ωB97M-V//r2SCAN+rVV10 gives the reaction [C7H7N]H* + Hf(NMe2)4 → [C7H7N]Hf(NMe2)3* + HNMe2 (Hf(NMe2)4 = tetrakis(dimethylamido)hafnium) at a full inhibitor layer of p-toluidine (bound by toluidine + OH* → C7H8N* + H2O; 4.2 per nm²), less one molecule per cell, on OH-terminated amorphous HfO2 (6.7 OH nm⁻²) (1.19 nm² periodic slab model) (remark: not checked against measurements; one patch of a glass that a learned potential made; other bonds change too) a reaction energy from the separated reactants to the adsorbed products of 0.37 eV and a reaction energy between isolated reactants and isolated products of -0.43 eV.
r2SCAN+rVV10 gives the reaction [C4H9S]* + AlHMe2 → Me* + [C4H9S]AlHMe (AlHMe2 = hydridodimethylaluminium) at a full inhibitor layer of butanethiol (bound by BuSH → C4H9S* + ½ H2; 5.6 per nm²) on TiN(100) (clean surface) (1.78 nm² periodic slab model) (remark: not checked against measurements; in the adsorbed product the ligand only bridges to the surface; other bonds change too; the reference layer relaxed to a lower form) a reaction energy from the separated reactants to the adsorbed products of -0.01 eV.